| Crystal | Space group | Theory | Calculated band-gap energy [eV] |
|---|---|---|---|
| monoclinic HgCu2SiTe2S2 | C2, no. 5 | HSE06 | 1.08 |
| Al5As3Se3 | Cm | DD-RSH-CAM with spin-orbit coupling | 2.10 |